Calculated properties

| Formula | Space group | Case | Method | Remark | Result |
|---|---|---|---|---|---|
| amorphous Ga2O3 | - | Ga atom (bonded to 4 O; 2.84 Å from the defect) at interstitial H (charge -1; as H on metal; nearest metals Ga at 1.5 Å, Ga at 2.5 Å, Ga at 2.8 Å, Ga at 3.0 Å and Ga at 3.2 Å) | LAK on r2SCAN geometries | such values missed their lab check; a learned potential made the glass; usually not the lowest form at this charge; includes a lasting rearrangement of the glass | ⁷¹Ga quadrupolar coupling constant C_Q 14.1 MHz |
| Ni growth on Ni(111) by thermal ALD with alternating pulses of Ni(acac)2 and CH<sub>3</sub>OH | - | doses: 10 Pa for 2 s then 100 Pa for 10 s, with 5 s purges, acac: acetylacetonate | a mean-field microkinetic model on r2SCAN+rVV10//rev-vdW-DF2 (worse than guessing on published processes) | this model missed its lab check; the model has no sink for the precursor's carbon, so any that stays limits growth; no growth of Ni, with solid C favoured; that may be false, as this functional puts deposition too far uphill | net Ni GPC at 100 °C 0.00 atoms/nm²; net Ni GPC at 200 °C 0.00 atoms/nm²; net Ni GPC at 300 °C 0.00 atoms/nm²; net Ni GPC at 400 °C 0.00 atoms/nm² |
| amorphous oxide of In and Ga in the atomic ratio 3:1 | - | O atom (bonded to 3 In and 1 Ga; 2.73 Å from the defect) at an O vacancy (charge +2; the missing O was bonded to 3 In and 1 Ga; nearest metals In at 2.2 Å, Ga at 2.2 Å, In at 2.3 Å, In at 2.5 Å and In at 3.3 Å) | DFT (r2SCAN) | not checked against measurements; a learned potential made the glass; the structure isn't a minimum in HSE06; without the cell's charged background, about 0.2 eV higher per unit of positive charge; with the core hole its sign may differ | initial-state contribution to the O 1s binding energy shift from the average over O atoms in the defect-free film 0.44 eV; O 1s binding energy shift in the initial-state approximation, relative to the same atom without the defect 0.65 eV |
| rutile germanium dioxide | - | defect pair of an Al dopant on a Ge site and an Al dopant on a Ge site, lowest-energy structure taken separately for each charge | hybrid DFT (HSE06) | the supercell may bias an open shell's anisotropy; not checked against measurements | minimum principal component of the elastic dipole tensor for q = 0 (positive = expansive) -7.5 eV; second-largest principal component of the elastic dipole tensor for charge state 0 (positive if the defect expands the lattice) 1.5 eV; largest principal value of the elastic dipole tensor in charge state 0 (positive for lattice expansion) 10.3 eV |
| protonolysis reaction Ta(CH<sub>3</sub>O)<sub>4</sub>(NH<sub>2</sub>)(g) + NH<sub>3</sub>(g) → Ta(CH<sub>3</sub>O)<sub>3</sub>(NH<sub>2</sub>)<sub>2</sub>(g) + CH<sub>3</sub>OH(g) | - | - | transition-state theory with Eckart tunneling on PBE0-D3(BJ)//ωB97X-D3(BJ) | the same calculation in ωB97M-V missed its lab check on rates | log₁₀ of the rate coefficient in cm³ molecule⁻¹ s⁻¹ at 100 °C in the high-pressure limit -16.9; log₁₀ of the rate coefficient in cm³ molecule⁻¹ s⁻¹ at 200 °C in the high-pressure limit -16.3; log₁₀ of the rate coefficient in cm³ molecule⁻¹ s⁻¹ at 300 °C in the high-pressure limit -15.9; log₁₀ of the rate coefficient in cm³ molecule⁻¹ s⁻¹ at 400 °C in the high-pressure limit -15.6 |
| surface-hydroxylated m-HfO<sub>2</sub>(-111) (2.3 OH_t and 2.3 OH_br per nm²) | - | C atom (bonded to 3 H and C) of intact adsorbed HNEtMe, at a coverage of 0.76/nm² | HSE06 ΔSCF on r2SCAN+rVV10 geometries | not checked against measurements | core-level C 1s binding-energy shift (relative to C bonded to 3 H and C in gaseous HNEtMe) -0.62 eV |
| amorphous In-Ga-Zn-O (In:Ga:Zn = 10:1:1) | - | O atom (bonded to 2 In and 1 Ga; 1.72 Å from the defect) at interstitial H (charge -1; as a hydroxyl; nearest metals Ga at 2.4 Å, In at 2.6 Å, In at 2.7 Å, In at 2.7 Å and In at 3.2 Å) | HSE06 on r2SCAN geometries | such values missed their lab check; a learned potential made the glass; metals trap two of the electrons, and in HSE06 such forms are almost never as stable as charge +1; includes a lasting rearrangement of the glass | NQCC C_Q for ¹⁷O 4.60 MHz |
| amorphous In-Ga-Zn-O (In:Ga:Zn = 1:3:2) | - | H that isn't a hydroxyl's at an O vacancy holding one H (charge 0; with one electron trapped on metals) | LAK on r2SCAN geometries | not checked against measurements; a learned potential made the glass; such forms are almost never the stable ones; some sites may ionize in a larger cell; some sites have a separate and much higher structure than the next lower charge's | mean ¹H A<sub>iso</sub> over 23 sites 61 MHz; A<sub>iso</sub>(¹H) (min. of 23 sites) -1.0 MHz; ¹H isotropic hyperfine parameter (upper end of the range over 23 sites) 223 MHz; standard deviation (1σ) of the ¹H isotropic hyperfine coupling constant over 23 sites 68 MHz; A<sub>iso</sub>, ¹H (mean, 6 sites bonded to 2 Ga) 36 MHz |
| nitrided SiO<sub>2</sub>/4H-SiC (polar faces) | - | C atom (bonded to 4 Si at 1.81 to 1.90 Å; 2.6 Å from the defect's centre; 4.0 Å into the 4H-SiC from the interface at the Si face (0001) of 4H-SiC) at interstitial H (charge +1; 2.0 Å into the 4H-SiC from the interface at the Si face (0001) of 4H-SiC) in a stack | HSE06 ΔSCF | atoms' shifts narrowly missed their lab check; one small model of the interface | ΔBE(C 1s) vs. the interior average of defect-free 4H-SiC 0.50 eV |
| Ge at the coincidence interface of Rh(111) with β-Si3N4(0001) | - | one solute atom per 1.56 nm², matched at 25:3 surface cells, rotated by 30°, Si3N4 strained by 2% and 2% | DFT (r2SCAN) | not checked against measurements; an idealized interface, with no sites tried inside the Si3N4; the host has moments that may be an artifact; the fracture surfaces are metastable; includes a transfer of charge that parted faces wouldn't have | ΔE<sub>seg</sub> (free surface) for a solute moving from a bulk Rh substitutional site onto the Si<sub>3</sub>N<sub>4</sub> fracture surface, negative if bound 0.81 eV |
| diamond cubic silicon | Fd-3m | defect pair of Pt at a substitutional site and S at a substitutional site, charge +1, spin 1/2, about C1 symmetry, nucleus: Si with 1 Pt at 2.33 Å and 3 Si at 2.34 to 2.41 Å, 2.33 Å from the atom with the most spin | DD-PBE0 on HSE06 geometries | - | Voronoi spin population of the atom 0.074 electrons |
| SeCl + NiPr<sub>2</sub> dissociation channel of the isolated SeCl(NiPr<sub>2</sub>) molecule | - | - | CCSD(T)//ωB97X-D3(BJ) | not checked against measurements | 0 K bond dissociation energy 2.39 eV |